{"compound": "Ca2NBr", "space_group": "No. 166", "system": "(11-20) slab, slab thickness = 5.5 Å", "method": "rSCAN", "E_vac − E_CBM [eV]": 2.2}
{"compound": "epsilon1-Cu3Ge", "space_group": "No. 59", "system": "(100) slab, slab thickness = 8.3 Å", "method": "r²SCAN", "surface energy γ [J m-2]": 1.0}